Simulation summary

Within TM, the (100) intermetallic Ti2PdNi2 surface in #127 (slab thickness = 13.5 Å) is found to have a WF of 4.06 eV.
the (100) intermetallic TiV3 surface in #129 (slab thickness = 8.9 Å) was studied in r2SCAN, where its WF equals 3.55 eV.
A lead-on-tin substitution (3-fold site) in intermetallic Y3Co2Sn3 in #2 (on 1 of 12 sublattice sites) was studied in PBEsol, where its near-Fermi-level density of states (DOS, window half-width ≈ 0.4 eV) equals 0.685 states/eV per atom.
Within r2SCAN, the strontium mercury oxide SrHgO2 in #166 is found to have a computed energy band gap of 2.69 eV.
A silicon-on-arsenic substitution in ordered BaAgAs0.5Sb0.5 in #187 (on 1 of 4 sublattice sites) was studied in rMS-RPBEl, where its substitution energy E_sub equals 1.58 eV.
A titanium-on-bismuth substitution in lanthanum bismuth aluminum oxide LaBiAl2O6 in #44 (on 1 of 4 sublattice sites) was studied in r2SCAN+D3(BJ)-ATM, where its total magnetization of the cell equals 1 μB and its highest spin magnetic moment among all atomic sites equals 0.740 μB.
A (001) surface slab of intermetallic HfZr2Rh3 (around 15 Å in thickness, indices relative to the ordered structure's axes, outermost Rh exchanged for Ir) was studied in HSE06 (remark: doubtful), where its WF equals 3.98 eV.
Within LDA, a neutral gallium antisite on the zirconium site (6-fold site) in zirconium gallium carbide Zr4GaC3 in #194 (48-atom simulation cell, with respect to the elemental phases) (remark: doubtful: it includes the strain energy of another functional's geometry) is found to have a defect formation energy of 5.68 eV.